Calculated properties

At the r²SCAN+U level, orthorhombic CaLaMn2O6 (space group Pmn21, orthorhombic) shows a La 5d PDOS per atom integrated over occupied states of 1.2, an E_F-referenced center of mass of the occupied La 5d partial DOS of -4.07 eV, a La 4f PDOS per atom integrated over occupied states of 0.2, an E_F-referenced center of mass of the occupied La 4f partial DOS of -3.04 eV, a Mn 3d PDOS per atom integrated over occupied states of 4.8 and an E_F-referenced center of mass of the occupied Mn 3d partial DOS of -4.57 eV.

According to r2SCAN, tetragonal TaCuGe2 (space group P4/nmm, tetragonal) has a Ge 4p PDOS per atom integrated over occupied states of 2.9 and an E_F-referenced center of mass of the occupied Ge 4p partial DOS of -4.45 eV.

According to r2SCAN, Cu2MnGe (space group P4/mmm) has a Cu 3d PDOS per atom integrated over occupied states of 9.7, an E_F-referenced center of mass of the occupied Cu 3d partial DOS of -3.39 eV, a Mn 3d PDOS per atom integrated over occupied states of 5.7, an E_F-referenced center of mass of the occupied Mn 3d partial DOS of -3.02 eV, a Ge 4s PDOS per atom integrated over occupied states of 1.6 and an E_F-referenced center of mass of the occupied Ge 4s partial DOS of -9.21 eV.

According to r2SCAN, trigonal CsPdGaF6 (space group P312, trigonal) has a Cs 5p PDOS per atom integrated over occupied states of 6.0, a barycentre of the filled part of the Cs 5p band referenced to the valence band edge E_v of -5.73 eV, a Pd 4d PDOS per atom integrated over occupied states of 8.3, a barycentre of the filled part of the Pd 4d band referenced to the valence band edge E_v of -1.37 eV, a Ga 4s PDOS per atom integrated over occupied states of 0.4 and a barycentre of the filled part of the Ga 4s band referenced to the valence band edge E_v of -6.50 eV.

At the r2SCAN level, La3Ag2Si4 (space group C2/m) shows a Si 3p PDOS per atom integrated over occupied states of 3.0 and an E_F-referenced center of mass of the occupied Si 3p partial DOS of -2.67 eV.

According to r2SCAN, tetragonal Pt7InSb2 (space group I4/mmm, tetragonal) has a Sb 5s PDOS per atom integrated over occupied states of 1.6, an E_F-referenced center of mass of the occupied Sb 5s partial DOS of -10.57 eV, a Sb 5p PDOS per atom integrated over occupied states of 3.2 and an E_F-referenced center of mass of the occupied Sb 5p partial DOS of -4.84 eV.

According to r²SCAN+rVV10, triclinic C13H8N3O7Re (space group P-1, triclinic) has a N 2p PDOS per atom integrated over occupied states of 3.5, a barycentre of the filled part of the N 2p band referenced to the valence band edge E_v of -5.61 eV, a H 1s PDOS per atom integrated over occupied states of 0.6 and a barycentre of the filled part of the H 1s band referenced to the valence band edge E_v of -7.13 eV.

At the r²SCAN+rVV10 level, Sr8Sb5Te (space group I-4) shows a Sb 5s PDOS per atom integrated over occupied states of 1.8, an E_F-referenced center of mass of the occupied Sb 5s partial DOS of -7.90 eV, a Sb 5p PDOS per atom integrated over occupied states of 4.9, an E_F-referenced center of mass of the occupied Sb 5p partial DOS of -0.97 eV, a Te 5s PDOS per atom integrated over occupied states of 1.8 and an E_F-referenced center of mass of the occupied Te 5s partial DOS of -10.74 eV.

According to r²SCAN+rVV10, rhombohedral SrS2O6 (strontium dithionate) (space group R3, rhombohedral) has a S 3p PDOS per atom integrated over occupied states of 1.7, a barycentre of the filled part of the S 3p band referenced to the valence band edge E_v of -6.48 eV, an O 2p PDOS per atom integrated over occupied states of 4.9 and a barycentre of the filled part of the O 2p band referenced to the valence band edge E_v of -2.86 eV.

According to r²SCAN+U, triclinic CoAm2(SO4)2(TeO3)2 (space group P-1, triclinic) has a Co 3d PDOS per atom integrated over occupied states of 7.2, a barycentre of the filled part of the Co 3d band referenced to the valence band edge E_v of -3.21 eV, an Am 6d PDOS per atom integrated over occupied states of 1.1, a barycentre of the filled part of the Am 6d band referenced to the valence band edge E_v of -5.14 eV, an Am 5f PDOS per atom integrated over occupied states of 6.2 and a barycentre of the filled part of the Am 5f band referenced to the valence band edge E_v of -0.58 eV.

At the r²SCAN+rVV10 level, C20H10O18Sm2 (space group P-1) shows an O 2p PDOS per atom integrated over occupied states of 4.7 and a barycentre of the filled part of the O 2p band referenced to the valence band edge E_v of -3.46 eV.

According to r2SCAN, TaPd8 (space group I4/mmm) has a Ta 5d PDOS per atom integrated over occupied states of 3.5, an E_F-referenced center of mass of the occupied Ta 5d partial DOS of -3.47 eV, a Pd 4d PDOS per atom integrated over occupied states of 9.3 and an E_F-referenced center of mass of the occupied Pd 4d partial DOS of -2.84 eV.